DFT results

| Crystal | Symmetry | Functional | Result |
|---|---|---|---|
| Ba2PdH6 | Cmce | r²SCAN | electron effective mass along [001] 0.37 m_e; effective mass of electrons along the crystallographic b axis 0.53 m_e; electron effective mass along a 0.81 m_e |
| Ba3CaBi2O9 | Immm | r²SCAN | electron effective mass along a 0.42 m_e; effective mass of electrons along the crystallographic b axis 0.50 m_e; electron effective mass along [001] 0.58 m_e |
| CaTa2N4 | Cmcm | r²SCAN | electron effective mass along a 0.36 m_e; electron effective mass along [001] 0.90 m_e; effective mass of electrons along the crystallographic b axis 1.0 m_e |
| NaTlWS4 | P21/m | r²SCAN+rVV10 | effective mass of electrons along the crystallographic b axis 0.57 m_e; me* (13° from [100]) 1.1 m_e; electron effective mass at 13° from the normal to the ab plane 5.6 m_e |
| CsMo3O8 | P-3m1 | r²SCAN+U | electron mass m* in the basal (ab) plane 1.8 m_e; electron effective mass along [001] 24 m_e |
| Na3SmBr6 | R-3 | r²SCAN+rVV10 | electron mass m* in the basal (ab) plane 4.2 m_e; electron effective mass along [001] 5.5 m_e |
| K2CuCl3 | Pnma | r²SCAN+rVV10 | effective mass of electrons along the crystallographic b axis 0.35 m_e; electron effective mass along [001] 0.50 m_e; electron effective mass along a 0.52 m_e |
| Na3Sr2TaO6 | C2/m | r²SCAN | electron effective mass at 12° from the normal to the ab plane 0.41 m_e; effective mass of electrons along the crystallographic b axis 0.63 m_e; me* (12° from [100]) 0.66 m_e |
| Cs2Au2P2S6 | C2/m | r²SCAN+rVV10 | effective mass of electrons along the crystallographic b axis 0.23 m_e; electron effective mass along a direction 4° from [001] 0.34 m_e; effective mass of conduction electrons along a direction inclined 4° to the reciprocal lattice vector a* 3.2 m_e |
| Pm2MnCl8 | C2/m | r²SCAN+U+rVV10 | effective mass of electrons along the crystallographic b axis 0.92 m_e; electron effective mass perpendicular to the ab plane 2.2 m_e; electron effective mass along a 13 m_e |
| Na3Tm2BiS6 | C2/m | r²SCAN | effective electron mass at 5° to the [101] direction 0.64 m_e; effective mass of electrons along the crystallographic b axis 0.70 m_e; effective electron mass at 6° to the [10−1] direction 1.0 m_e |
| Na2CrF4 | P21/c | r²SCAN+U | effective electron mass at 17° to the [101] direction 0.76 m_e; effective mass of electrons along the crystallographic b axis 0.94 m_e; effective electron mass at 11° to the [10−1] direction 1.1 m_e |
| KAgBe2F6 | C2/c | r²SCAN | electron effective mass along [001] 0.76 m_e; effective mass of electrons along the crystallographic b axis 0.94 m_e; electron effective mass along a 0.97 m_e |
| Rb2AgMg2F7 | I4/mmm | r²SCAN | electron mass m* in the basal (ab) plane 0.65 m_e; electron effective mass along [001] 1.6 m_e |
| AuSbS2 | C2/c | r²SCAN+rVV10 | electron effective mass along a direction 20° from [001] 0.20 m_e; effective mass of electrons along the crystallographic b axis 1.3 m_e; effective mass of conduction electrons along a direction inclined 20° to the reciprocal lattice vector a* 1.3 m_e |
| CuAl2Cr3Se8 | R3m | r²SCAN | electron mass m* in the basal (ab) plane 0.69 m_e; electron effective mass along [001] 6.4 m_e |
| TlSr2Nb3O10 | P4/mmm | r²SCAN | electron mass m* in the basal (ab) plane 0.30 m_e |
| Cs2Na2NpTe4 | C2/m | r²SCAN+rVV10 | effective mass of electrons along the crystallographic b axis 2.7 m_e; effective mass of conduction electrons along a direction inclined 10° to the reciprocal lattice vector a* 10 m_e; electron effective mass along a direction 10° from [001] 21 m_e |
| RbPdHBr6 | P-1 | r²SCAN+rVV10 | electron effective mass along a direction 8° from [001] 0.34 m_e; effective mass of conduction electrons along a direction inclined 17° to the reciprocal lattice vector a* 1.5 m_e; effective electron mass at 16° to the [1−10] direction 4.3 m_e |
| NiMn2Te2 | Ibam | r²SCAN+rVV10 | electron effective mass along [001] 0.91 m_e; effective mass of electrons along the crystallographic b axis 1.9 m_e; electron effective mass along a 12 m_e |
| CaLa2S4 | I-42d | r²SCAN | electron mass m* in the basal (ab) plane 0.89 m_e; electron effective mass along [001] 0.73 m_e |
| K3CdMn2F9 | P-3m1 | r²SCAN+U | electron mass m* in the basal (ab) plane 0.54 m_e; electron effective mass along [001] 0.58 m_e |
| Ba2CaS2I2 | I4/mmm | r²SCAN+rVV10 | electron mass m* in the basal (ab) plane 0.94 m_e; electron effective mass along [001] 0.47 m_e |
| Tl2UF6 | Immm | r²SCAN+U | electron effective mass along a 14 m_e |